Q: What does LDA give for CoRhBi3 [Cmmm]?
A: The largest atomic moment is 0.68 μB, the magnetisation is 0.00 T, the size of the spin polarisation at Fermi level is 0.00 % and the lead of parallel spins over the best other order is -5 meV per magnetic atom.

Q: What does r²SCAN+rVV10 give for MnLaSbTe [Pmmn]?
A: The volume is 30.5 Å³/atom.

Q: What does r²SCAN give for a (010)-oriented perovskite TcCaO₃ surface?
A: The surface energy is 1.47 J/m2.

Q: What does r²SCAN+rVV10 give for WNiCu₂S₅ [Ibam]?
A: The density is 4.67 g/cm³, the energy above competing phases is 125 meV/atom and the cohesive energy is 4.54 eV/atom.

Task: estimate the r²SCAN result for MgSO₃·5H₂O [P1].
Answer: volume 8.3 Å³/atom

Task: estimate the r²SCAN result for ScCa₂S₄ [Cmmm].
Answer: volume 25.1 Å³/atom

Task: estimate the OFR2 result for Cu₂Mn [I4/mmm].
Answer: volume 12.2 Å³/atom

Q: What does r²SCAN give for Y₂LaH₆ [Immm] (remark: the crystal is unstable)?
A: The energy to give off H2 is 2.04 eV per molecule.

Q: What does r²SCAN give for Ir₂BiO₆ [P-31m]?
A: The gain of a spin spiral over the lowest collinear order is 0.0 meV per magnetic atom, the share of a twist's cost that competing couplings take away is 0.00 %, the angle from collinear of the spiral's nearest spins that turn is 0.00 ° and the twist of the spin spiral is 0 ° per nm.

Task: estimate the r²SCAN+rVV10 result for manganese disilicide [Fddd].
Answer: volume 11.6 Å³/atom

Q: What does HSE06 give for Gd₂GeO₅ [P2₁/c]?
A: The theoretical band gap is 5.63 eV.

Task: estimate the a test of r²SCAN+U's magnetic order (no splitting calculated) result for Cu₂SrO₃ [Cmmm] (remark: not an altermagnet).
Answer: mean altermagnetic splitting in HSE06 0.000 eV

Q: What does r²SCAN give for Y3N [P-3m1]?
A: The energy of formation is -0.96 eV/atom.

Task: estimate the r²SCAN result for the (10-12) surface of Nb2Mn3Al [P63/mmc].
Answer: surface energy 2.44 J/m2

Q: What does r²SCAN give for Ni₇Fe [Fm-3m]?
A: The bulk modulus is 215 GPa.

Task: estimate the PBEsol+DMFT at 600 K with a fixed double counting, paramagnetic result for Pd₁₄Co₂S₇ [Fmm2] (double counting: fixed, bands: pbesol, kelvin: 600).
Answer: paramagnet's gap by DMFT 0.0 eV, paramagnet's largest lasting local moment along one axis by DMFT 1.80 μB and largest instantaneous local moment along one axis by DMFT 1.97 μB